Calculated properties

TM gives the Fe_Ge defect in alpha-cristobalite germania (P4₁2₁2, #92) (1-in-8 replacement) (remark: doubtful: it includes the strain energy of another functional's geometry) a substitution energy of 2.77 eV.
DFT-LDA predicts that Mg substituting for Ag in TiMo5IrAg (Pmm2) (1 in 4) (remark: doubtful: it includes the strain energy of another functional's geometry) has a substitution energy of -0.33 eV.
DFT (PBEsol) gives S substituting for As (site 1 of 2) in Al3PAsSb (P3m1) (1 in 8) a substitution energy of -0.05 eV.
HSE06 hybrid DFT predicts that the Sb_Pt defect in Pt₂AgSe₄ (I4₁/amd, #141) (1-in-8 replacement) has a substitution energy of 1.04 eV.
HSE06 hybrid DFT predicts that the Al_Li defect in α-lithium oxide (1-in-32 replacement) (remark: doubtful: it includes the strain energy of another functional's geometry) has a substitution energy of 5.74 eV.
MACE-MPA-0 (machine-learned potential) gives the Sb_Te defect (next to 3 In, 2 Pb and 1 Th) in ThIn₂PbTe₄ (P2/m, #10) (1-in-16 replacement) a substitution energy of 1.11 eV.
DFT (PBEsol) predicts that the Ta_V defect (site 2 of 2) in NbV₄B₆ (Cmmm, #65) (1-in-16 replacement) has a substitution energy of 0.27 eV.
r2SCAN meta-GGA gives the Cl_S defect (site 2 of 2) in Hf₂TaS₄Se₂ (P3̄m1, #164) (1-in-16 replacement) (remark: doubtful: it includes the strain energy of another functional's geometry) a substitution energy of 0.10 eV.
DFT (PBEsol) predicts that Al substituting for In (site 1 of 2) in Cu2HgIn2S5 (P1) (1 in 8) has a substitution energy of -1.13 eV.
DFT (PBEsol) predicts that Ge substituting for S (site 3 of 3) in Cu3SbS4 (Pmn21) (1 in 16) has a substitution energy of 1.16 eV.
r2SCAN meta-GGA gives the Bi_La defect in lanthanum orthoantimonate (C2/c, #15) (1-in-8 replacement) a substitution energy of 6.42 eV.
GAM gives the C_P defect (site 4 of 4) in ordered In₀.₄Ga₀.₆P₀.₈Sb₀.₂ (Cm, #8) (1-in-12 replacement) a substitution energy of 3.16 eV.